Computed values

- BeSe (P63/mmc): hybrid DFT (HSE06) magnetic moment 0.00 μB/atom
- NaSbSe2 (C2/c), start: r²SCAN: GW (G0W0@r2SCAN) calculated band gap 1.17 eV [observed: NaSbSe2 (Fm-3m): band gap 1.3 eV (298 K, approximate)]